Simulation summary

At the hybrid DFT (HSE06) level, ScHO (P21/c) shows a theoretical minimum direct band gap of 4.81 eV. At the r2SCAN+rVV10 level, SiO(SO3) (#14) shows a magnetization M of 0.00 μ_B/atom.